First-principles data

Q: What does r2SCAN give for a freestanding 1.81 nm (110) film of moly disilicide (I4/mmm) (8 layers of atoms, upper face decorated with ordered nitrogen adatoms at an areal density of 5.6 nm⁻²)?
A: The vertical distance of nitrogen above the slab's uppermost atom is 0.93 angstrom and the closest contact distance from adsorbed nitrogen to any silicon atom is 1.72 angstrom.